Calculations on RbN3 in P4/mmm with PET-MAD-S 1.6 (machine-learned potential) yield a polycrystalline shear modulus in the Voigt-Reuss-Hill approximation of 7.15 GPa, an E_Hill of 19.16 GPa, a second-order elastic constant C11 of 28.97 GPa, a second-order elastic constant C12 of 8.18 GPa, a second-order elastic constant C13 of 12.83 GPa and a second-order elastic constant C33 of 70.07 GPa.
Calculations on B3N2P in I-4m2 ((100)-plane biaxial strain: +2%, cell clamped out of plane) with MACE-MPA-0+D3(BJ) (machine-learned potential) yield an E_strained − E_unstrained of 11.30 meV atom⁻¹ and a mean in-plane stress σ∥ (positive = tensile) of 11.91 GPa.
Calculations on rhombohedral sodium azide with WC yield a volume of 14.9 A^3/atom.
With PBEsol, we obtain for SnSiO4 in I41md an E_form of -2.17 eV/atom.